Calculated properties

## Ca-doped wurtzite ZnO with Ca on 25% of cation sites, film orientation (0001), 0% biaxial strain, Zn$_{36}$Ca$_{12}$O$_{48}$ simulation cell, one quasi-random structure
r2SCAN+rVV10 results
average Bader charge per Zn atom: 1.27 e
average Bader charge per Ca atom: 1.54 e
average Bader charge per O atom: -1.34 e

## gas-phase dissociative electron attachment e⁻ + Sn(NMe2)2 → Sn(NMe2) + NMe2⁻
r2SCAN-D4//ωB97X-D3(BJ) results
remark: not checked against measurements
E$_{th}$ (thermochemical, 0 K): 1.94 eV